When Mn3OF5 [P-1] is calculated with r2SCAN+U, the hole mass (at 9° from [1−10]) is 1.6 m_e, the hole mass (at 23° from [110]) is 5.4 m_e and the hole mass (at 11° from [101]) is 7.9 m_e. When ScMn3Bi4O12 [C2, No. 5] is calculated with r2SCAN+U, the hole mass (at 2° from a) is 1.5 m_e, the hole mass (along b) is 3.4 m_e and the hole mass (at 2° from the normal to the ab plane) is 8.8 m_e. When C15H14N2OS2 [P-1, No. 2] is calculated with r2SCAN+rVV10, the hole mass (at 22° from [11−1]) is 21 m_e and the hole mass (at 30° from [1−10]) is 39 m_e. We ran r2SCAN+rVV10 on AlGaK2Te4 [I-4, No. 82] and found that its hole mass (in the ab plane) is 0.80 m_e and its hole mass (along c) is 0.34 m_e. We ran r2SCAN+rVV10 on HgSeHBr [Cm, No. 8] and found that its hole mass (along b) is 0.37 m_e, its hole mass (at 10° from [101]) is 1.0 m_e and its hole mass (at 6° from [10−1]) is 19 m_e. We ran r2SCAN meta-GGA on CeSrNa2S4 [P2/m, No. 10] and found that its hole mass (at 14° from the normal to the ab plane) is 0.85 m_e, its hole mass (along b) is 3.5 m_e and its hole mass (at 14° from a) is 5.8 m_e. When RbSbSiS4 [P21/m, No. 11] is calculated with r2SCAN+rVV10, the hole mass (at 15° from [101]) is 1.5 m_e, the hole mass (along b) is 1.6 m_e and the hole mass (at 3° from [10−1]) is 4.2 m_e. When TlK4Br5 [Immm, No. 71] is calculated with r2SCAN+rVV10, the hole mass (along b) is 0.32 m_e and the hole mass (along a) is 12 m_e.